Within RPBE//rev-vdW-DF2, the reaction Ir(cyclo[CCH2CH2CHCHCH2CH2CH])(Cp)* → Ir(Cp)* + cyclo[CCH2CH2CHCHCH2CH2CH]* on Ir(111) (remark: no saddle was found on the path) is found to have an energy of the proposed path's top above the adsorbed reactant of 1.25 eV. wurtzite-type ZnO ((0001) film at +2% biaxial strain) was studied in r²SCAN+rVV10 (remark: not checked against measurements), where its longitudinal sound speed along c at open circuit equals 6.10 km/s. the gas-phase reaction between SiHCl3 and atomic O yielding SiCl3 and OH by abstraction was studied in CCSD(T)//ωB97X-D3(BJ), where its reaction enthalpy at 298 K equals -36.2 kJ/mol. Within transition-state theory on optB88-vdW//r²SCAN+rVV10, the reaction Mo(PhEt)2 → C16H19Mo* + H* (by C-H scission, on the surface's metal atoms; Mo(PhEt)2 = bis(ethylbenzene)molybdenum) at a full inhibitor layer of 3-hexyne (bound by hexyne → C6H9* + ½ H2; 2.8 per nm²), less one molecule per cell, on bare (100) face of TiN (1.78 nm² cell, gas at 10 Pa) (remark: not checked against measurements; an unconfirmed saddle; with estimated vibrations) is found to have a Arrhenius activation energy of the reaction from the adsorbed state (250 °C) of 1.35 eV and a log10 of the rate constant of the reaction from the adsorbed state in s⁻¹ (250 °C) of -0.2. Within PBEsol on HSE06 geometries, the complex formed by a N monovacancy and a substitutional C impurity at the N site in sinoite (disilicon dinitride oxide) (charge -1, spin 1/2, about C1 symmetry, nucleus: N with 3 Si at 1.70 to 1.77 Å, 4.47 Å from the atom with the most spin) is found to have an isotropic ¹⁴N hyperfine coupling a of 16.6 MHz, an axial ¹⁴N hyperfine coupling b (A∥ = a + 2b) of 2.82 MHz, a quadrupole coupling eQVzz/h of ¹⁴N of -1.96 MHz and a net spin on the atom (in its Voronoi cell) of 0.059 electrons. the gas-phase dissociation NHiPr⁻ → iPr + NH⁻ (parent molecule: isopropylaminyl radical) was studied in ωB97M-V//ωB97X-D3(BJ) (remark: not checked against measurements), where its dissociation energy at 0 K equals 3.70 eV. the gas-phase ion-pair formation e⁻ + GaMe(NMe2) → GaMe⁺ + NMe2⁻ + e⁻ was studied in PBE0-D3(BJ)//ωB97X-D3(BJ) (remark: not checked against measurements), where its thermochemical threshold energy at 0 K equals 8.86 eV. Within ωB97M-V//ωB97X-D3(BJ), the gas-phase dissociative ionization e⁻ + IrO2(OH)2 → IrO(OH)2 + O⁺ + 2 e⁻ (remark: not checked against measurements) is found to have a thermochemical threshold energy at 0 K of 16.72 eV. Within HSE06-D3(BJ)//r²SCAN+rVV10 with a ωB97M-V cluster correction, the etch step (*O)2SiF2 + CF2(g) → (*O)SiF2-CF2-*O (CF2 inserting into the Si-O back bond; once the site has reacted with 1 HF) on SiO2(101) (α-cristobalite, 4.9 F/nm²) (1.63 nm² cell) (remark: r2SCAN+rVV10 missed its lab check on barriers) is found to have an activation barrier (from the adsorbed state) of 0.75 eV, a transition-state energy (relative to the separated reactants) of 0.56 eV, a reverse barrier of 1.09 eV and an overall barrier (largest rise from any state to a later one) of 0.75 eV. Within HSE06 on r²SCAN geometries (VASP), selenium replacing antimony at the intrinsic stacking fault on the (111) plane in aluminum antimonide [F-43m] (charge +1) (remark: not checked against measurements; uncertain by about 0.005 eV from the potential step across the fault) is found to have a segregation energy (on the site nearest the fault plane, negative if bound, from the side of the polar fault on which the guest's energy is lower) of 0.003 eV and a segregation energy (on the lowest site near the fault, negative if bound, from the side of the polar fault on which the guest's energy is lower) of 0.001 eV. Within ωB97X-D3(BJ), the transition state of the gas-phase abstraction Ru(CH3)Cp(CO)2 + H → Ru(CH2)Cp(CO)2 + H2 (doublet path) is found to have a C-H distance (breaking bond) of 1.36 Å, a C-H Mayer bond order (breaking bond) of 0.48, a H-H distance (forming bond) of 0.95 Å and a H-H Mayer bond order (forming bond) of 0.48. Within rev-vdW-DF2, the reaction Ru(C2H5)Cp(CO)2* → Ru(C2H5)(CO)2* + (Cp)* on Ru(0001) (remark: this method missed its lab check; DFT didn't follow the whole path) is found to have an activation barrier from the adsorbed reactant of 0.56 eV and an energy of the transition state relative to the gas-phase reactant of -2.25 eV. Within optB88-vdW//rev-vdW-DF2, SiClOH_ads → SiOH_ads + Cl_ads on silicon-terminated tetragonal WSi2(112) (remark: the same calculation in rev-vdW-DF2 missed its lab check) is found to have an activation barrier from the adsorbed reactant of 0.38 eV. interstitial H in amorphous In-Ga-Zn-O with an In:Ga:Zn atomic ratio of 3:1:2 (28 sampled sites that can trap electrons, Fermi level at the conduction band minimum) was studied in DFT-r2SCAN (remark: a learned potential made the glass), where its share of sites whose stable charge is +1 equals 100 %. Within r²SCAN+rVV10, single Pt atom on suspended single-layer 1H-MoS2 with one V_S in the top face (where it lands from above, in a periodic sheet of 80 atoms) is found to have a highest filled level relative to the vacuum (on the atom's side) of -5.98 eV and a lowest empty level relative to the vacuum (on the atom's side) of -4.44 eV. Within transition-state theory on optB88-vdW//r²SCAN+rVV10, MoO2Cl2 adsorbed on a full inhibitor layer of butanoic acid (bound by nPrCOOH → C4H7O* + O* + ½ H2; 3.9 per nm²), less one molecule per cell, on bare Mo(110) (1.54 nm² cell, gas at 10 Pa) (remark: not checked against measurements; with estimated vibrations) is found to have a log10 of the equilibrium fractional coverage by the intact molecule, ignoring reactions (400 °C) of 0.0.